DFT results

a-SiO2 (4.1 OH/nm²), bis(diethylamino)silane adsorbed on a full inhibitor layer of (dimethylamino)trimethylsilane (bound by SiMe3(NMe2) + H* → SiC3H9* + C2H7N; 2.8 per nm²), less one molecule per cell,, A = 1.45 nm² per cell / transition-state theory on rev-vdW-DF2//r2SCAN+rVV10 (remark: not checked against measurements; one patch of a glass that a learned potential made; the slab has a lower form; with estimated vibrations) / log10 of the rate constant of molecular desorption in s⁻¹ (150 °C): 12.6
bare W(110), bis(ethylbenzene)molybdenum adsorbed on a full inhibitor layer of butylphosphonic acid (bound by BuPO3H2 → PC4H10O3* + ½ H2; 5.4 per nm²), less one molecule per cell,, 1.48 nm² cell / transition-state theory on r2SCAN+rVV10 (remark: not checked against measurements; the reference layer relaxed to a lower form; with estimated vibrations) / log10 of the rate constant of molecular desorption in s⁻¹ (150 °C): 12.4
a-Si3N4 with 4.3 NH2/nm² and 4.3 NH/nm², MoCl5 adsorbed on a full inhibitor layer of octylphosphonic acid (bound by OctPO3H2 + NH2* → PC8H18O3* + NH3; 4.3 per nm²), less one molecule per cell,, A = 1.16 nm² per cell / transition-state theory on r2SCAN+rVV10 (remark: not checked against measurements; one patch of a glass that a learned potential made; the reference layer relaxed to a lower form; the slab has a lower form; with estimated vibrations) / log10 of the rate constant of molecular desorption in s⁻¹ (250 °C): 13.0
pristine Ru(0001), tetrakis(dimethylamido)hafnium adsorbed on a full inhibitor layer of acetic acid (bound by AcOH → C2H3O2* + ½ H2; 7.6 per nm²), A = 1.57 nm² per cell / transition-state theory on optB88-vdW//r2SCAN+rVV10 (remark: not checked against measurements; with estimated vibrations) / log10 of the rate constant of molecular desorption in s⁻¹ (150 °C): 11.1 / log10 of the rate constant of molecular desorption in s⁻¹ (250 °C): 12.7